First-principles data

At the ωB97M-V/SMD//B3LYP-D4 with no outer waters level, aqueous-phase [Ge(C4H4O5)(OH)3]− (trigonal bipyramidal, singlet, ligand bound by 1 alcohol O and 1 carboxyl O, protonated at carboxyl O; ligand, in any protonation state: L-malate) shows a Ge partial atomic charge (IAO) of 1.72 e, an intrinsic atomic orbital charge on the L-malate ligand of -1.22 e, an average intrinsic atomic orbital (IAO) charge per OH ligand of -0.50 e and a max q_IAO(H) of 0.406 e.